Simulation summary

* InBa2SbS5 (011) surface [No. 62]: r²SCAN+rVV10 surface energy 0.34 J/m2
* gamma-V2CoO6 (100) surface [No. 2]: r²SCAN surface energy 0.72 J/m2
* NbCoSr3O7 (100) surface [No. 41]: r²SCAN surface energy 0.95 J/m2
* SrAuIn3 [I4mm], (101) surface: r²SCAN surface energy 0.71 J/m2